Calculated properties

1. ordered Ge0.5SiSn0.5C (space group P3m1), +1.8% shear strain between [1-100] and [11-20]: r2SCAN+D3(BJ) average DOS within approximately ±0.2 eV of the Fermi level 0.123 states/eV per atom, strain energy 1.340 meV/atom, shear stress σs 1.456 GPa
2. CaCo2O6 (space group P-31m), on the lattice of CaIr2O6: DFT (PBEsol) average DOS within approximately ±0.2 eV of the Fermi level 0.553 states/eV per atom, spin polarisation near the Fermi level -99.24 %, largest local magnetic moment (spin contribution) 1.185 μ_B